## Ba1 O2 Zn1 [No. 152]
DFT-r2SCAN results
electronic permittivity: 3.88

## orthorhombic Ca2Si [No. 62]
vdW-DF-cx results
net moment: 0.00 μB/atom

## Al2 La1 Pd2 [No. 129]
DFT-r2SCAN results
net moment: 0.00 μB/atom

## Mg2GaAsN4 [Pmn21]
DFT-r2SCAN results
lattice thermal conductivity along a at 300 K by the Boltzmann equation in r2SCAN: 66.66 W/(m K)
lattice thermal conductivity along b at 300 K by the Boltzmann equation in r2SCAN: 45.55 W/(m K)
lattice thermal conductivity along c at 300 K by the Boltzmann equation in r2SCAN: 65.06 W/(m K)
free path beyond which half of the heat is carried at 300 K by the Boltzmann equation in r2SCAN: 282.5 nm
mean lattice thermal conductivity with one isotope of each element at 300 K by the Boltzmann equation in r2SCAN: 61.22 W/(m K)
share of the heat-carrying phonons' scattering that is by four-phonon collisions at 300 K by the Boltzmann equation in r2SCAN: 2.2 %

## As1 K1 Zn1 [No. 194]
r²SCAN+rVV10 results
energy of formation: -0.59 eV/atom

## CoGa4 [R-3m]
DFT-r2SCAN results
energy of formation: -0.07 eV/atom

## Ba2 In3 Mg1 [No. 8]
r²SCAN+rVV10 results
net moment: 0.00 μB/atom

## Ni1 Pd3 Si4 [No. 11]
DFT-r2SCAN results
energy of formation: -0.48 eV/atom

## As3 K1 Pd5 [No. 63]
phonons alone in r²SCAN, at 300 K results
mean free path of electrons at 300 K in r2SCAN: 3.7 nm

## Co1 Os3 [No. 139]
DFT-r2SCAN results
energy of formation: 0.57 eV/atom

## Cd1 O3 Se1 [No. 62]
DD-r²SCANH with spin-orbit coupling results
calculated band gap: 5.85 eV

## CaHgCd2Se4 [I-42m]
phonons at Γ and the response to a field (r²SCAN+rVV10) results
static permittivity, as AMSET was given it: 10.6
polar phonon's effective energy: 18 meV

## Cd1 Mg1 Se2 [No. 115]
r²SCANh results
volume: 27.4 Å³/atom

## Co7 Fe3 [No. 12]
r²SCAN+rVV10, for the best-conducting or the mean polarisation results
remark: above a zero of ε1 at 2.48 eV that is too damped to count
energy of the lowest plasmon for the best-conducting or the mean polarisation: 8.85 eV

## Al1 Ga1 N2 [No. 156]
DFT-r2SCAN results
lattice thermal conductivity along a at 300 K by the Boltzmann equation in r2SCAN: 213.34 W/(m K)
lattice thermal conductivity along b at 300 K by the Boltzmann equation in r2SCAN: 213.34 W/(m K)
lattice thermal conductivity along c at 300 K by the Boltzmann equation in r2SCAN: 133.08 W/(m K)
free path beyond which half of the heat is carried at 300 K by the Boltzmann equation in r2SCAN: 528.3 nm
mean lattice thermal conductivity with one isotope of each element at 300 K by the Boltzmann equation in r2SCAN: 200.04 W/(m K)
share of the heat-carrying phonons' scattering that is by four-phonon collisions at 300 K by the Boltzmann equation in r2SCAN: 3.0 %

## Ti5TaN6 [C2/m]
DFT-r2SCAN results
density: 7.20 g/cm³
energy above competing phases: 39 meV/atom
cohesive energy: 6.82 eV/atom
states at Fermi level: 0.43 per eV per atom

## B2 Ca1 K3 O6 [No. 164]
DFT-r2SCAN results
energy of formation: -2.40 eV/atom

## TiVN [P31m]
DFT-r2SCAN results
energy of formation: -1.26 eV/atom

## InGa7N8 [Cm]
DFT-HSE06 results
density-of-states mass of the holes in HSE06: 2.03 mₑ
complexity factor of the holes in HSE06: 1.4
hole mass in HSE06, in the lightest direction: 1.45 mₑ
hole mass in HSE06, in the heaviest direction: 2.05 mₑ
least vertical distance from the holes' band to the next, near its edge, in HSE06: 0.01 eV
assured complexity factor of the holes in HSE06: 1.4

## Al5 As3 S1 Se2 [No. 25], carriers: both
a model fitted to full electron-phonon transport (PBEsol, on bands fitted to HSE06's, with spin-orbit coupling) results
best power factor with holes, as a mean over directions, by a model fitted to full matrix elements: 7.8 μW/(cm K²)

## anti-K2NiF4-type Sr4Sb2O
r²SCAN+rVV10 results
volume: 30.3 Å³/atom

## Cr2 Ga4 O9 [No. 165]
DFT-r2SCAN results
density: 6.03 g/cm³
energy above competing phases: 28 meV/atom
cohesive energy: 5.10 eV/atom

## Hf1 Zn1 Zr2 [No. 63]
DFT-r2SCAN results
volume: 20.9 Å³/atom

## Cd1 In1 P1 S1 [No. 160]
DFT-r2SCAN results
lattice thermal conductivity in its best direction at 300 K by the Boltzmann equation in r2SCAN: 18.90 W/(m K)
rise in the lattice thermal conductivity in r2SCAN at 300 K with one isotope of each element: 3.32 %

## Ba1 O6 Pb2 Sr1 [No. 31]
DFT-r2SCAN results
bulk modulus: 119 GPa

## Fe8 Tb1 V4 [No. 139]
DFT-r2SCAN results
energy of formation: -0.04 eV/atom

## Rh1 Sc5 [No. 12]
DFT-r2SCAN results
volume: 22.2 Å³/atom

## B1 P1 Si2 [No. 122]
TASK results
calculated excess of the least direct gap over the band gap in TASK: 0.00 eV

## C2 Sb2 Ti3 V1 [No. 156]
Eliashberg theory (on r²SCAN's linear response, with PBEsol's spin-orbit correction) results
product of λ and the phonons' mean square energy in r2SCAN, with any correction for spin-orbit coupling: 472 meV²
logarithmic mean energy of the phonons that couple in r2SCAN, with any correction for spin-orbit coupling: 25.8 meV

## chalcopyrite BeSiAs2 [I-42d], temperature: 600
Boltzmann equation in r²SCAN results
mean lattice thermal conductivity at 600 K by the Boltzmann equation in r2SCAN: 48.86 W/(m K)
lattice thermal conductivity in its worst direction at 600 K by the Boltzmann equation in r2SCAN: 48.63 W/(m K)
ratio of the best direction's lattice thermal conductivity to the worst's at 600 K by the Boltzmann equation in r2SCAN: 1.01
mean width of the phonons, as a share of their frequency, at 600 K by the Boltzmann equation in r2SCAN: 0.62 %
share of the lattice thermal conductivity that is tunnelling between modes at 600 K by the Boltzmann equation in r2SCAN: 0.85 %

## Heusler Co2VSn
DFT-r2SCAN results
energy of formation: -0.08 eV/atom

## Al9 Ni2 Sr1 [No. 191], (10-11) facet, nonmagnetic calculation
DFT-r2SCAN results
work function: 3.68 eV